Na₃Cd₂FeO₆ (space group No. 12) by r2SCAN+U -> hole mass (along b) 3.8 m_e, hole mass (along a) 4.0 m_e, hole mass (normal to the ab plane) 14 m_e
Tl₂V₅O₁₃ (space group No. 107) by r2SCAN+U -> volume 16 Å³/atom